DFT results

When orthorhombic BaBe₈As₂P₄ in #71 (temperature: 300, mass of: Ba, mass: 87.6) is calculated with Boltzmann equation in r²SCAN+rVV10, with Ba's mass set to 87.6, the average frequency-normalised phonon broadening at 300 K from Boltzmann transport in r2SCAN with a modified mass for one element is 1.25 %, the wave-like tunneling fraction of the lattice thermal conductivity at 300 K from the Boltzmann transport equation in r2SCAN with the mass of one element altered is 2.89 %, the four-phonon scattering fraction for heat-carrying modes at 300 K from the Boltzmann transport equation with r2SCAN and an altered atomic mass for one element is 8.2 % and the phonon mean free path at 50% cumulative lattice thermal conductivity at 300 K (BTE, r2SCAN, one element's mass changed) is 17.2 nm.

We ran r2SCAN on rhombohedral Li₂La₃Ga₂Ge₃O₅ in #166 and found that its enthalpy of formation is -2.03 eV/atom.

We ran r²SCAN+U on tetragonal Cd₃MnO₄ in #139 and found that its fully quasiharmonic direction-averaged coefficient of linear thermal expansion at 300 K (r²SCAN+U) is 14.8 ×10⁻⁶ K⁻¹ and its proportion of the positive part of the thermal expansion coefficient α at 300 K cancelled by phonons with Grüneisen parameter γ < 0, from r2SCAN with a Hubbard U correction is 0.00 %.

When orthorhombic LiCo₃Ni₄Si₁₄ in #71 is calculated with r2SCAN, the K0 is 175 GPa.

We ran r²SCAN+rVV10 on the (001) surface of LiGa6Si in Cmc21 (remark: may be polar) and found that its surface energy is 1.14 J/m2.

When monoclinic PbS₃ in #11 is calculated with HSE06, the theoretical direct band gap is 0.53 eV.

When monoclinic scandium metaphosphate in #9 is calculated with r2SCAN, the density is 2.70 g/cm³, the energy above the convex hull of competing phases is 8 meV atom⁻¹ and the E_coh is 5.74 eV/atom. As measured, ScP3O9 (I-43d) has a density of 2.48 g/cm³.

We ran r2SCAN on cubic Zn₃NF₃ in #221 (temperature: 300) and found that its lattice thermal conductivity along [001] at 300 K obtained by solving the BTE with r2SCAN force constants is 5.76 W m⁻¹ K⁻¹.

When tetragonal Hf₂Ir₄InSn in #123 is calculated with PBEsol, the enthalpy of formation is -0.65 eV/atom.

We ran r²SCAN+rVV10 on monoclinic KFeAlH₆ in #12 and found that its enthalpy of formation is -0.21 eV/atom.

We ran r2SCAN on monoclinic Cu₃HfO₄ in #12 and found that its enthalpy of formation is -1.71 eV/atom.

We ran r2SCAN on trigonal LiBiS₂ in #156 (remark: without LO-TO splitting) and found that its highest Γ-point phonon frequency is 364 cm⁻¹.